compound & space group & case & theory & remark & result \\
\hline
2H-WSe2 & P63/mmc & N on Se's site next to a vacancy of Se, 2H polytype, at the measured lattice, charge 0, C1 but nearly C3v symmetry, local vibrational mode: the highest of 3, mainly a stretch of W-N & RPBE & - & harmonic vibrational frequency 679 cm^-1 \\
zinc blende AsGa & F$\bar{4}$3m & vanadium replacing Ga, charge -1, spin 3/2, about C3v symmetry, nucleus: V with 4 As at 2.50 to 2.51 Å, part of the defect and with the most spin & hybrid DFT (HSE06) & not checked against measurements & quadrupole coupling constant e²qQ/h for ⁵¹V 6.24 MHz; EFG asymmetry parameter η 0.00 \\
amorphous InGaZnO4 & - & nearest metal to an H on metal at an O vacancy holding one H (charge -1; with two electrons trapped on metals) & r2SCAN ΔSCF & not checked against measurements; a learned potential made the glass; without the cell's charged background, about 0.2 eV higher per unit of positive charge; most sites may ionize in a larger cell; some sites include a lasting rearrangement of the glass; most sites are probably less stable than at charge +1 & mean In 3d core-level binding-energy shift over 16 In sites (relative to the In mean in the defect-free film) -0.18 eV; min. ΔBE(In 3d) (16 In sites, vs. mean In BE of the defect-free film) -0.60 eV; shift in In 3d core-electron binding energy (ΔCEBE) from the In average of the film without defects, maximum of 16 indium sites 0.34 eV; In 3d core-level shift (CLS) from the mean In 3d binding energy of the defect-free film, averaged over the 7 sites with 4 O and 1 H nearest neighbours -0.14 eV; In 3d core-level shift (CLS) from the mean In 3d binding energy of the defect-free film, averaged over the 7 sites with 5 O and 1 H nearest neighbours -0.27 eV \\
protolysis reaction HfCl$_{4}$(g) + HN(CH$_{3}$)$_{2}$(g) → Hf(N(CH$_{3}$)$_{2}$)Cl$_{3}$(g) + HCl(g) & - & - & transition-state theory with Eckart tunneling on PW6B95-D3(BJ)//ωB97X-D3(BJ) & the same calculation in ωB97M-V missed its lab check on rates & log10(k$_{∞}$/cm³ molecule⁻¹ s⁻¹) at 100 °C -22.0; log10(k$_{∞}$/cm³ molecule⁻¹ s⁻¹) at 200 °C -20.3; log10(k$_{∞}$/cm³ molecule⁻¹ s⁻¹) at 300 °C -19.1; log10(k$_{∞}$/cm³ molecule⁻¹ s⁻¹) at 400 °C -18.2 \\
polar Pca2_1 Hf$_{0.5}$Zr$_{0.5}$O$_{2}$(001) slab between the N faces of two TiN(111) electrodes shorted together & - & t = 10 cation planes, cation-ordered alloy, rock-salt TiN strained to lattice-match the film, sharp single-domain model, P measured from the cubic fluorite phase, layers counted from the interface P points away from & r2SCAN+rVV10 & not checked against measurements; an electrode reconstructed & local density of states at the Fermi energy in cation plane 7 3.7e-06 per eV per cation; local density of states at the Fermi energy in cation plane 8 3.3e-05 per eV per cation; local density of states at the Fermi energy in cation plane 9 0.00029 per eV per cation; local density of states at the Fermi energy in cation plane 10 0.0040 per eV per cation \\
a-In–Ga–Zn–O with cation ratio In:Ga:Zn = 2:1:3 & - & Zn atom (with a share of the trapped electrons; neighbours O at 1.96, 1.96 and 1.97 Å; H at 1.61 Å; nearest metal Zn at 2.83 Å; 1.61 Å from the defect) at an O vacancy holding one H (charge -1; as H on metal; the missing O was bonded to 2 In and 2 Zn; nearest metals Zn at 1.5 Å, In at 1.7 Å, Zn at 2.1 Å, In at 2.5 Å and In at 3.5 Å) & DFT (r2SCAN) & not checked against measurements; a learned potential made the glass; it may ionize in a larger cell; metals trap two of the electrons, and in HSE06 such forms are almost never as stable as charge +1; without the cell's charged background, about 0.2 eV higher per unit of positive charge; with the core hole its sign may differ & initial-state Zn 1s core-level binding energy shift relative to the Zn average in the defect-free film 0.22 eV; initial-state Zn 1s core-level binding energy shift relative to the same atom in the defect-free structure 0.32 eV \\
Nb in the Σ7 (0001) twist grain boundary of HCP Ru & - & areal solute density 1/1.33 nm⁻² & RPBE & only its sign in r2SCAN was checked against measurements & Rice-Wang ΔW$_{sep}$ per solute, most favorable free-surface site on either side of the fracture (< 0 embrittling) -0.09 eV \\
a-In–Ga–Zn–O with cation ratio In:Ga:Zn = 10:1:1 & - & O atom (bonded to 3 In and 1 Ga; 2.77 Å from the defect) at an O vacancy holding one H (charge -1; as H on metal; the missing O was bonded to 4 In; nearest metals In at 2.0 Å, In at 2.5 Å, In at 2.5 Å, Ga at 2.7 Å and In at 3.2 Å) & LAK on r2SCAN geometries & such values missed their lab check; a learned potential made the glass; it may ionize in a larger cell; metals trap two of the electrons, and in HSE06 such forms are almost never as stable as charge +1; includes a lasting rearrangement of the glass & NQCC C_Q for ¹⁷O 4.47 MHz \\
cubic Y2O3 & Ia-3 & Bi on Y's site, on the Y site with 6 O neighbours at a mean 2.28 Å, net spin 0 μB at charge -2 and 1 μB at charge -3, in a metastable form at charge -3 & HISS & one charge is never the lowest (negative U) & configuration coordinate displacement ΔQ for the -2/-3 transition 5.02 amu^½ Å; max. atomic displacement, -2/-3 0.41 Å \\
SiO2 & P41212 & (101) surface, α-cristobalite structure, 16.1 Å slab, relaxed in the 1×1 cell, cut between atomic planes 0.43 Å apart, with O outermost on both sides, for the O atom 1.16 Å below the outermost atom & DFT (r2SCAN) & may depend on the slab's thickness; the slab may have begun to change phase, so it may depend on the thickness; the clean faces are a reconstruction, which may need heat to form & out-of-plane displacement Δz from the bulk site (positive outward) 0.47 Å; displacement parallel to the surface from the ideal bulk site 1.23 Å; Bader charge -1.62 e; d$_{min}$(O-Si) 1.615 Å \\
In$_{2}$O$_{3}$(111) (bixbyite, clean surface) & - & surface O atom (bonded to 3 In, and to C of the adsorbate; 0.2 Å above the adsorbate-free surface's top heavy atom) beside intact adsorbed hexafluoroacetylacetone (enol), surface coverage 0.56 nm⁻² & PBEsol ΔSCF on r2SCAN+rVV10 geometries & its lab check passed, but had no case like this & O 1s BE (vs. E$_{vac}$ of the adsorbate-free surface, one-point calibration to experiment) 536.61 eV; O 1s BE shift from the substrate signal 1.50 eV \\
bilayer of GaSe-type GaInS2 (S-In-Ga-S from the bottom) on HfSe2 in AbC CaaC stacking & - & atomic planes listed from the bottom, A/B/C for anions, layers strained to share one in-plane unit cell & optB86b-vdW & not checked against measurements & out-of-plane potential difference (top minus bottom, in vacuum) 383.8 mV \\
gaseous TeCl(NMe2) & - & name: chloro(dimethylamido)tellurium & G0W0@ωB97X-D3(BJ)//ωB97X-D3(BJ) & - & binding energy of the occupied level numbered 1 from the HOMO, degenerate sets counted once 8.2 eV \\
Al$_{7}$N$_{8}$Sc & Cm & Li replacing Al, chemically ordered alloy, 2a site, 4 N neighbors, mean bond length 1.91 Å & DD-RSH-CAM & a lower state may be missing & zero-phonon line (ZPL) for electron capture at q = -1 3.69 eV; lattice relaxation energy for electron capture by the -1 charge state 0.79 eV; avg. phonon energy (e⁻ capture at q = -1) 74 meV; Huang–Rhys factor S (lower bound, electron capture, q = -1) 10.7; configuration-coordinate crossing-point barrier for electron capture by the -1 charge state 2.63 eV; luminescence peak if a centre of charge -1 captures an electron radiatively 2.89 eV \\
Ti(CH$_{3}$CH(CH$_{3}$)OH)(NH$_{2}$)(ad) → Ti(NH$_{2}$)(ad) + CH$_{3}$CH(CH$_{3}$)OH(ad) on TiN(100) (N/Ti termination) & - & - & harmonic transition-state theory on RPBE//rev-vdW-DF2 & only an estimate, as no saddle converged & log₁₀ of the forward rate constant k$_{f}$ (s⁻¹) at 200 °C 6.4; log₁₀ of the forward rate constant k$_{f}$ (s⁻¹) at 300 °C 7.5; log₁₀ of the forward rate constant k$_{f}$ (s⁻¹) at 400 °C 8.2 \\
alpha-Al$_{2}$O$_{3}$ & - & Mo replacing Al, total magnetic moment 3 μB for q = 0 and 2 μB for q = -1 & HISS & a lower electronic state was found; such values missed their lab check & 0 K emission peak width (FWHM) for capture of a CBM electron by the 0 charge state 0.72 eV; luminescence band width at 0 K for capture of a hole by the defect with charge -1 0.77 eV \\